First-principles data

compound & space group & system & experimental value & theory & remark & result \\
\hline
ordered Mg$_{0.75}$Cd$_{0.25}$ & - & (111) surface slab, with a thickness of about 8 Å & - & rSCAN & - & work function φ 4.03 eV \\
YSc$_{2}$N$_{3}$ & C2/m, No. 12 & (010) surface, thickness t = 4.9 Å & - & RPBE & - & computed band gap 0.00 eV \\
dhcp Al & - & (0001) surface, thickness t = 16.5 Å & Al (fcc, Fm-3m): mean surface energy 1.169 J/m² (polycrystal, ultrasonic measurement) & r²SCAN & doubtful: it includes the strain energy of another functional's geometry & surface energy per unit area 0.93 J/m2 \\
LiBGeO$_{4}$ & I$\bar{4}$, No. 82 & Hg atom occupying a Li lattice site (Hg$_{Li}$), doped at 1 in 8, biaxially strained by -1.2% in the (001) plane & - & LDA & doubtful: it includes the strain energy of another functional's geometry & energy of substitution 6.17 eV \\
alpha-ThSi2-type LaSi$_{2}$ & - & (100) surface, thickness t = 8.5 Å & - & PBEsol & - & work function φ 3.48 eV \\
ordered Bi$_{2}$Se$_{0.5}$S$_{0.5}$ & P$\bar{3}$m1, No. 164 & - & - & PBE+D3(BJ) & - & unit-cell parameter a 4.124 angstrom; cell parameter along the c axis 23.79 angstrom \\
Fe2CoPd & P4/mmm & (110) surface, 5.7 Å film & - & PBE & - & net magnetization 1.99 Bohr magnetons per atom \\
PdNiSi & P$\bar{6}$2m, No. 189 & (10$\bar{1}$0) surface, thickness t = 15.8 Å & - & PBEsol & - & surface energy per unit area 2.06 J/m2 \\
ordered Mg$_{0.5}$Zn$_{0.5}$O & R$\bar{3}$m, No. 166 & neutral Zn vacancy (V$_{Zn}$), biaxially strained by -1.6% in the (0001) plane ({111} in cubic notation), cell of 28 atoms & - & LDA (VWN) & doubtful: the moment doesn't fit the electron count, so bands are partly filled on this k-mesh & total magnetization of the cell 1.323 μ_B; maximum spin magnetic moment on a single atom 0.094 μ_B \\
CoCuAl & F$\bar{4}$3m, No. 216 & (110) surface, thickness t = 5.9 Å & - & PBEsol & doubtful & net magnetization 0.26 Bohr magnetons per atom \\
Li$_{2}$HCl & R$\bar{3}$m, No. 166 & (10$\bar{1}$0) surface, thickness t = 6.7 Å & - & revPBE+D3(BJ) & doubtful: it includes the strain energy of another functional's geometry & surface energy per unit area 0.68 J/m2 \\
GaTe & - & neutral Ga vacancy (V$_{Ga}$) in a sheet, 36-atom supercell, Te-rich conditions & - & PBE & - & defect formation enthalpy ΔH$_{f}$ 1.45 eV \\